ScAl3N4 (Cm, No. 8), temperature: 600 K | r²SCAN | third- to second-order force ratio F_3/F_2 in percent at classical thermal displacements: 18 | four-phonon share of heat-carrying phonon scattering in per cent: 5 | percentage contribution of tunneling to thermal conductivity: 1
Cu3ScS3 (R-3, No. 148), temperature: 300 K | r²SCAN | third- to second-order force ratio F_3/F_2 in percent at classical thermal displacements: 26 | four-phonon share of heat-carrying phonon scattering in per cent: 17 | percentage contribution of tunneling to thermal conductivity: 22
Ca2In2S5 (P-3m1, No. 164), temperature: 300 K | r2SCAN+rVV10 | third- to second-order force ratio F_3/F_2 in percent at classical thermal displacements: 21 | four-phonon share of heat-carrying phonon scattering in per cent: 12 | percentage contribution of tunneling to thermal conductivity: 2
LiMnFeO4 (Imma), at 600 K | r2SCAN+U | third- to second-order force ratio F_3/F_2 in percent at classical thermal displacements: 21 | four-phonon share of heat-carrying phonon scattering in per cent: 8 | percentage contribution of tunneling to thermal conductivity: 7
BaUTe4 (C2/m, No. 12), temperature: 600 K | r2SCAN+rVV10 | third- to second-order force ratio F_3/F_2 in percent at classical thermal displacements: 28 | four-phonon share of heat-carrying phonon scattering in per cent: 17 | percentage contribution of tunneling to thermal conductivity: 25
Al2Se3 (aluminum selenide) (P3m1, No. 156), temperature: 300 K | r2SCAN+rVV10 | third- to second-order force ratio F_3/F_2 in percent at classical thermal displacements: 17 | four-phonon share of heat-carrying phonon scattering in per cent: 6 | percentage contribution of tunneling to thermal conductivity: 1
Gd2Hf2O5S2 (I4/mmm), at 600 K | r²SCAN | third- to second-order force ratio F_3/F_2 in percent at classical thermal displacements: 20 | four-phonon share of heat-carrying phonon scattering in per cent: 11 | percentage contribution of tunneling to thermal conductivity: 11
BiSe2 (C2/m), at 600 K | r2SCAN+rVV10 | third- to second-order force ratio F_3/F_2 in percent at classical thermal displacements: 29 | four-phonon share of heat-carrying phonon scattering in per cent: 18 | percentage contribution of tunneling to thermal conductivity: 14
Cr2Se3S (P3m1, No. 156), temperature: 300 K | r2SCAN+rVV10 | third- to second-order force ratio F_3/F_2 in percent at classical thermal displacements: 17 | four-phonon share of heat-carrying phonon scattering in per cent: 5 | percentage contribution of tunneling to thermal conductivity: 0.00
3R-WS2 (R3m), at 600 K | r2SCAN+rVV10 | third- to second-order force ratio F_3/F_2 in percent at classical thermal displacements: 16 | four-phonon share of heat-carrying phonon scattering in per cent: 12 | percentage contribution of tunneling to thermal conductivity: 0.00
Hf3Zn3N (Fd-3m), at 300 K | r²SCAN | third- to second-order force ratio F_3/F_2 in percent at classical thermal displacements: 14 | four-phonon share of heat-carrying phonon scattering in per cent: 6 | percentage contribution of tunneling to thermal conductivity: 6
orthorhombic lithium indium diselenide, temperature: 300 K | r2SCAN+rVV10 | third- to second-order force ratio F_3/F_2 in percent at classical thermal displacements: 23 | four-phonon share of heat-carrying phonon scattering in per cent: 17 | percentage contribution of tunneling to thermal conductivity: 2
SrLaFeSnO6 (Pc, No. 7), temperature: 600 K | r2SCAN+U | third- to second-order force ratio F_3/F_2 in percent at classical thermal displacements: 21 | four-phonon share of heat-carrying phonon scattering in per cent: 13 | percentage contribution of tunneling to thermal conductivity: 30
Sr6GaN5 (P63/mcm), at 600 K | r²SCAN | third- to second-order force ratio F_3/F_2 in percent at classical thermal displacements: 26 | four-phonon share of heat-carrying phonon scattering in per cent: 15 | percentage contribution of tunneling to thermal conductivity: 24
gamma-Na2BeF4 (Pnma), at 300 K | r²SCAN | third- to second-order force ratio F_3/F_2 in percent at classical thermal displacements: 21 | four-phonon share of heat-carrying phonon scattering in per cent: 13 | percentage contribution of tunneling to thermal conductivity: 19
matlockite-type strontium fluorochloride (P4/nmm, No. 129), temperature: 300 K | r²SCAN | third- to second-order force ratio F_3/F_2 in percent at classical thermal displacements: 18 | four-phonon share of heat-carrying phonon scattering in per cent: 10 | percentage contribution of tunneling to thermal conductivity: 5